First-principles data

SnSTe, isolated sheet / GGA-PBEsol / nearest-neighbor distance averaged over all atoms: 2.786 Å / distance between the outermost atomic planes: 3.991 Å / unit cell dimension a: 3.576 Å / mean Sn-site bond distance (CN = 6): 2.890 Å
ZnSnN2 (space group #160), +2.25% biaxial strain in the (11-20) plane, other dimensions held / GGA-PBE / nearest-neighbor distance averaged over all atoms: 2.088 Å / shortest N nearest-neighbour distance: 2.056 Å / maximum first-shell bond length around nitrogen: 2.203 Å
GeSi2N4 (space group #6), +2.4% biaxial strain in the (100) plane, other dimensions held / GGA-PBE / nearest-neighbor distance averaged over all atoms: 1.786 Å / shortest N nearest-neighbour distance: 1.750 Å / maximum first-shell bond length around nitrogen: 1.878 Å
In2GaAlP2As2 (space group #6), +3.6% biaxial strain in the (010) plane, other dimensions held / GGA-PBE / nearest-neighbor distance averaged over all atoms: 2.525 Å / shortest As nearest-neighbour distance: 2.529 Å / maximum first-shell bond length around arsenic: 2.750 Å
HfTa2Si3C6 (space group #156), on the lattice of Ta2VSi3C6 / GGA-PBE / nearest-neighbor distance averaged over all atoms: 1.932 Å / mean Hf-site bond distance (CN = 4): 2.087 Å
Au2AgInSn4 (space group #10), on the lattice of Au2CuInSn4 / r²SCAN / nearest-neighbor distance averaged over all atoms: 2.781 Å / mean Ag-site bond distance (CN = 8): 2.805 Å
wurtzite InN, +1.5% biaxial strain in the (0001) plane, other dimensions held / GGA-PBEsol / nearest-neighbor distance averaged over all atoms: 2.176 Å / shortest N nearest-neighbour distance: 2.176 Å / maximum first-shell bond length around nitrogen: 2.179 Å
2H-Au / GGA-PBEsol (remark: doubtful) / nearest-neighbor distance averaged over all atoms: 2.859 Å / mean Au-site bond distance (CN = 12): 2.886 Å
LuVCd (space group #107), on the lattice of ScVCd / GGA-PBEsol / nearest-neighbor distance averaged over all atoms: 2.836 Å / mean Lu-site bond distance (CN = 12): 2.985 Å
LiTl3Ga3Bi (space group #99), +1.2% shear strain between [110] and [001] / GGA-PBEsol / nearest-neighbor distance averaged over all atoms: 2.938 Å / shortest Bi nearest-neighbour distance: 3.016 Å / maximum first-shell bond length around bismuth: 3.697 Å
GeSSe, isolated sheet, -2% biaxial strain in its plane / GGA-PBEsol / nearest-neighbor distance averaged over all atoms: 2.442 Å / distance between the outermost atomic planes: 2.944 Å / shortest Ge nearest-neighbour distance: 2.407 Å / maximum first-shell bond length around germanium: 2.511 Å
WMo2TaTe8 (space group #6), on the lattice of WMo2VTe8 / PBE+D3(BJ) / nearest-neighbor distance averaged over all atoms: 2.733 Å / mean Ta-site bond distance (CN = 8): 2.807 Å
In3Ga2N5 (space group #166), on the lattice of Sc3Ga2N5 / GGA-PBE / nearest-neighbor distance averaged over all atoms: 2.198 Å / mean In-site bond distance (CN = 6): 2.261 Å
Sc3Fe2Si3 (space group Cmcm), +1.12% shear strain between [100] and [010] / LDA / nearest-neighbor distance averaged over all atoms: 2.425 Å / shortest Si nearest-neighbour distance: 2.217 Å / maximum first-shell bond length around silicon: 3.020 Å
PbO, isolated sheet, on the lattice of SnO / r²SCAN / nearest-neighbor distance averaged over all atoms: 2.220 Å / distance between the outermost atomic planes: 2.702 Å
MgZn4S4Se (space group #160), +4.5% uniaxial strain along [0001], other dimensions held / GGA-PBE / nearest-neighbor distance averaged over all atoms: 2.433 Å / shortest Mg nearest-neighbour distance: 2.531 Å / maximum first-shell bond length around magnesium: 2.557 Å